formula & functional & remark & terrace site-to-site jump frequency per path at 25 °C [s⁻¹] & terrace site-to-site jump frequency per path at 100 °C [s⁻¹] & terrace site-to-site jump frequency per path at 250 °C [s⁻¹] \\
\hline
a single Bi adatom at a B step (with a triangular microfacet) of Al(111) & transition-state theory on r2SCAN+rVV10 & this method missed its lab check on barriers & 3e+09 & 1e+10 & 4.2e+10 \\